NiIr₅ intermetallic (Cmmm) | r²SCAN | colour CIELAB (L*) 89 | colour CIELAB (a*) 0.00 | colour CIELAB (b*) 1 | colour CIELAB (C*) 1